Computed values

We ran transition-state theory on r²SCAN+rVV10 (no better than guessing on published processes) on the initial uptake of bis(ethylcyclopentadienyl)ruthenium after the inhibitor butyltrihydroxysilane (100 Pa; a layer with a one-molecule gap in each cell wherever it stays) on pristine TiN(100) compared to amorphous Si<sub>3</sub>N<sub>4</sub> bearing NH<sub>2</sub> (4.3 nm⁻²) and NH (4.3 nm⁻²) (p<sub>precursor</sub> = 10 Pa) (remark: this method missed its lab check on sticking probabilities; first steps on ideal surfaces, not a film's selectivity; one patch of a glass that a learned potential made; the slab has a lower form; this approach missed its lab check on selectivity; uptake on Si3N4 may be too high; uptake on TiN(100) may be too low) and found that its lg of the uptake rate on TiN(100) relative to that on Si<sub>3</sub>N<sub>4</sub>, at 250 °C is -38.3 and its lg of the uptake rate on TiN(100) relative to that on Si<sub>3</sub>N<sub>4</sub>, at 350 °C is -32.9.